1. TiIr on germanium(110): r²SCAN with HSE06 band edges (remark: this method failed its lab check) n-SBH 0.51 eV, p-SBH 0.14 eV
2. tantalum monoboride (111) on top of tellurium(10-10): r²SCAN+rVV10 (remark: this method failed a lab check: work of separation) work of separation per unit area 2.04 J m-2
3. trinickel phosphide (110) on top of cobalt aluminide (100): r²SCAN+rVV10 work of separation per unit area 4.11 J m-2, smallest cross-interface atomic separation 2.13 angstrom, contact potential difference Φ(film) − Φ(substrate) 0.59 eV
4. gold(001)/lanthanum oxyorthosilicate (100) stack: r²SCAN+rVV10 interfacial spacing d 2.46 angstrom
5. monolayer cadmium iodide stacked on monolayer MoSSe: r²SCAN+rVV10 binding energy E_b 12.75 meV Å⁻², vdW gap width 3.70 angstrom, interface dipole Δ -0.069 eV
6. F-43m GaSb(100) on F-43m InAs(100), fit 3: r²SCAN+rVV10 with dielectric-dependent hybrid r²SCAN band edges valence-band offset (film minus the substrate) 0.58 eV; vs lab value: the interface of GaSb with InAs: valence band offset = 0.51 eV (in size, InAs grown on GaSb)
7. 1L-ZrS2 supported on dicalcium nitride: r²SCAN+rVV10 with HSE06 band edges (remark: this method failed a lab check: a barrier's change between two contacts, against spectra) n-SBH 0.276 eV, p-SBH 1.71 eV
8. cadmium telluride (100)/ruthenium ditelluride (100) stack: r²SCAN+rVV10 with HSE06 band edges valence-band offset (film minus the substrate) 0.18 eV, conduction-band offset (film minus the substrate) 0.77 eV